[DFT-PBEsol] Li2GaMnSe4 (space group P2/m): mean atomic volume = 18.5 Å³ per atom